Calculated properties

Calculations on Cs3RbAu2AsP (Pm) with DFT (PBEsol) yield a me* of 0.38 mₑ. Calculations on CaZn2As2 (P-3m1) with DFT (LDA) yield a me* of 0.19 mₑ. With DFT (r2SCAN), we obtain for Mg4Zn4S5Se3 (P3m1) a me* of 0.23 mₑ. Calculations on CsK2LiCl4 (Cmmm) with HISS+SOC yield a me* of 0.45 mₑ. With MGGAC, we obtain for SrTaNO2 (I4cm) a me* of 0.56 mₑ. Calculations on NaAlTe2 (C2) with DFT (PBEsol) yield a me* of 0.89 mₑ. With DFT (r2SCAN), we obtain for MgScIrGe (F-43m) a me* of 0.25 mₑ. With vdW-DF-cx, we obtain for LaYTl2TeS3 (Pm) a me* of 0.90 mₑ. Calculations on Li2ZnThTe4 (P2/m) with DFT (r2SCAN) yield a me* of 0.43 mₑ. Calculations on Sr2CdC3N6 (C2/m) with DFT (PBEsol) yield a me* of 0.77 mₑ. Calculations on RbY2CsS4 (P-6m2) with WC yield a me* of 0.54 mₑ. With HISS, we obtain for Al4PAs2Sb (P-4m2) a me* of 0.31 mₑ.